First-principles data

amorphous InGaZnO4 of low density (5.53 g/cm³), O atom (bonded to 2 In and 1 Ga at 1.83 to 2.16 Å), defect-free, quenched sample 3 / r2SCAN with semicore states (remark: such values missed their lab check; a learned potential made the glass) / C_Q(¹⁷O) 5.69 MHz